Simulation summary

Crystal; Space group; System; Theory; Remark; on-site magnetic moment of Mn in the +3 charge state, integrated over the PAW sphere [μ_B]; on-site magnetic moment of Mn in the +2 charge state, integrated over the PAW sphere [μ_B]; on-site magnetic moment of Mn in the +1 charge state, integrated over the PAW sphere [μ_B]; on-site magnetic moment of Mn in the 0 charge state, integrated over the PAW sphere [μ_B]
magnesium aluminate spinel; No. 227; manganese interstitial defect; r²SCAN; a lower state may be missing; 3.68; 4.43; 3.66; 2.93